Simulation summary

formula & symmetry & case & method & result \\
\hline
Ga$_4$SnSe$_7$ & #7 & +0.5% axial strain in the [001] direction & DFT (r2SCAN) & m$_e$* 0.28 mₑ \\
Sn$_2$MgCd$_3$O$_8$ & #6 & under biaxial strain of +2% in the (100) plane & DFT-PBEsol & average in-plane stress (tensile positive) 4.361 GPa \\
HfSeS & #164 & under biaxial strain of -1.5% in the (0001) plane & r2SCAN+rVV10 & V/N 23.2 Å³ per atom \\
molybdenum(IV) selenide & - & two-dimensional crystal & PBE0@PBE & theoretical energy band gap 2.74 eV \\